Simulation summary

Crystal, Space group, Theory, rms group velocity of electrons at the Fermi energy [10⁵ m/s], Intermediate plasma frequency ωp normalized to the smallest ωp
hexagonal PtSrP, P63/mmc, r2SCAN, 6.61, 5.0
rhombohedral Th5Si4Te3, R3m, r2SCAN, 6.18, 5.2